First-principles data

tetragonal manganese aluminum silicide Mn₂AlSi (P4/mmm) was studied in optPBE-vdW, where its lowest ω_opt(Γ) (< 0 if imaginary) equals 199.0 cm⁻¹.

Within HISS, tetragonal magnesium zinc selenide MgZn₄Se₅ (I4̄m2) (biaxially strained by -1.5% in the (001) plane) is found to have a calculated Eg of 3.07 eV.

orthorhombic Ga₃BP₃Sb (Amm2) was studied in PET-MAD-S 1.6 (machine-learned potential), where its enthalpy of formation equals -0.29 eV/atom.

MgScNO (P4/mmm) (at 10 GPa) was studied in PET-OMAD-S (machine-learned potential), where its lowest ω_opt(Γ) (< 0 if imaginary) equals 261.7 cm⁻¹, its orientation-averaged phonon thermal conductivity at room temperature equals 36.36 W/m-K, its phonon thermal conductivity perpendicular to the c-axis at room temperature equals 37.85 W/m-K, its κph ∥ c at room temperature equals 33.38 W/m-K and its lattice thermal conductivity (κxx + κyy + κzz)/3 at room temperature with one isotope per element equals 38.25 W/m-K.

trigonal V₅W₄ intermetallic (P3̄m1) was studied in HISS, where its density of electronic states g(E) within roughly 0.2 eV on either side of the Fermi level equals 0.714 states/eV per atom.

Within PBEsol+D3(BJ), fluorite-type strontium dichloride is found to have a lowest ω_opt(Γ) (< 0 if imaginary) of 154.2 cm⁻¹.

Within DFT-PBEsol, monoclinic potassium sodium gold carbide K₂NaAu₃C₆ (C2/m) is found to have an enthalpy of formation of 0.28 eV/atom.

Within B1WC, trigonal zinc hafnium nitride ZnHfN₂ (P3m1) is found to have a calculated Eg of 3.35 eV.

orthorhombic LaYPtRh intermetallic (Amm2) was studied in DFT-r2SCAN, where its ρ(300 K) equals 20.8 micro-ohm cm.

tetragonal barium ruthenium phosphide BaRuP (P4/nmm) was studied in DFT-PBEsol, where its ρ(300 K) equals 49.0 micro-ohm cm.

trigonal GeSi₆C (P3m1) ((0001) biaxial strain, ε∥ = +1.5%, ε⊥ = 0) was studied in DFT-PBEsol, where its lowest ω_opt(Γ) (< 0 if imaginary) equals 64.62 cm⁻¹.

Within r2SCAN0+SOC, rhombohedral rubidium sodium bromide RbNaBr₂ (R3̄m) is found to have a calculated Eg (direct) of 6.190 eV.